| Crystal | Case | Functional | Remark | Energy cost of deforming the surface to its adsorbed geometry [eV] | Distortion energy of the adsorbate, E_dist,ads [eV] | Interaction energy of the deformed adsorbate and surface [eV] | non-local van der Waals contribution to the adsorption energy [eV] | ΔZPE_ads [eV] | Highest normal-mode wavenumber of the adsorbate in the harmonic approximation [1/cm] |
|---|---|---|---|---|---|---|---|---|---|
| CF2 on α-cristobalite SiO2 (101) with 4.9 CH3 groups bonded to Si per square nanometre | molecular adsorption, coverage 0.61 nm⁻² | r2SCAN+rVV10 | at best metastable, as a reacted form is lower in r2SCAN+rVV10 | 0.03 | 0.00 | -0.23 | -0.14 | 0.03 | 1208 |